First-principles data

At the r²SCAN+rVV10 level, the band of the umbrella of CH3 bonded to C (mixed with the wag of CH2 bonded to C and N; 3 modes per cell) at the reacting site after the step O-H* + Hf(NEtMe)4 → O-Hf(NEtMe)3* + HNEtMe on OH/H-terminated Si(100)-(2×1) (one of each per dimer, all OH on the same side of the dimer row) (supercell cross-section 1.2 nm²) (remark: not checked against measurements; this method's intensities are noisy on Si and Ge, and weak ones by twofold or more; the product may have lower forms) shows an IR intensity per cell with the field normal to the surface of 6.5 km/mol. According to PBEsol, the band of the bend of CH bonded to two C and Hf (the 5th highest in wavenumber of 5 such; 2 modes per cell) at the reacting site after the step O-H* + Hf(MeCp)2Me(OMe) → O-Hf(MeCp)2(OMe)* + CH4 on α-cristobalite SiO2(101) with 4.9 single silanols per nm² (1.6 nm² cell) (remark: not checked against measurements; the product may have lower forms) has an IR intensity per cell with the field normal to the surface of 4.9 km/mol. According to rev-vdW-DF2, the band of the antisymmetric N-H stretch of weakly hydrogen-bonded NH2 bonded to Si (the lower in wavenumber of 2 such; one mode per cell) at the reacting site after the step Mo(CO)6 → Mo(CO)5* + CO on β-Si3N4(0001) with NH2 and NH coverages of 6.0 and 6.0 nm⁻² (supercell cross-section 1.5 nm²) (remark: not checked against measurements; the product may have lower forms) has an IR intensity per cell with the field normal to the surface of 7.4 km/mol.